Q: What does PBEsol give for Ru3Ni in Pmmm (-1% biaxial strain in the (001) plane)?
A: The atomic volume is 12.5 Å³/atom.